* 6-cation-layer free-standing (10-10) slab of hexagonal wurtzite ZnO (P63mc), p(2×1), clean surfaces, 2 substitutional N at O sites with 1 O vacancy per 34 Å² cell, dopants in the second cation layer from the surface: one-shot HSE06 on r²SCAN+rVV10 orbitals and geometries (remark: the same calculation in r2SCAN+rVV10 missed its lab check; unsure, as the film's gap is nearly or fully closed in r2SCAN+rVV10 with the dopants in the middle) E_seg relative to the film center (negative favors segregation) -0.251 eV per N